DFT results

[HSE06 on r2SCAN+rVV10 geometries] ZnO with 25% cation-site Be doping in the layered-hexagonal (h-BN-type) phase, layers held planar, clamped to the wurtzite phase's (0001) plane at -2% biaxial strain, one quasi-random Zn36Be12O48 cell (remark: not checked against measurements): highest occupied eigenvalue with the wurtzite film's set to zero (anion alignment) = -0.01 eV, conduction band minimum relative to that of the wurtzite film, aligned at the anions = -0.11 eV
[HSE06 on r2SCAN+rVV10 geometries] (Zn, Ti) co-doped layered hexagonal AlN with 16.7% Zn and 16.7% Ti on the cation sites, layers held flat, clamped to the wurtzite phase's (0001) plane at 0% biaxial strain, one quasi-random Al32Zn8Ti8N48 cell (remark: not checked against measurements): highest occupied eigenvalue with the wurtzite film's set to zero (anion alignment) = 0.71 eV, conduction band minimum relative to that of the wurtzite film, aligned at the anions = -0.28 eV
[HSE06 on r2SCAN+rVV10 geometries] layered hexagonal (held flat) GaN with Ca on 16.7% of the cation sites and Zr on 16.7% of the cation sites, clamped to the wurtzite phase's (0001) plane at 0% biaxial strain, one quasi-random Ga32Ca8Zr8N48 cell (remark: not checked against measurements): highest occupied eigenvalue with the wurtzite film's set to zero (anion alignment) = 0.01 eV, conduction band minimum relative to that of the wurtzite film, aligned at the anions = 0.26 eV